Q: What does r2SCAN+rVV10 give for a surface Ru atom (bonded to 9 Ru, and to Ti of the adsorbate; level with the adsorbate-free surface's top heavy atom; one of 2 alike) beside the adsorbed product of the step TiCl3* → TiCl2* + Cl* (earlier: TiCl4 dissociates at its bond to Cl) on clean Ru(0001) (at a coverage of 0.99/nm²) (remark: the product may have lower forms)?
A: The shortest Ru–Ru bond is 2.57 Å, the maximum bond distance r_max(Ru–Ru) is 2.85 Å and the Ru–Ti(ads) bond length is 2.36 Å.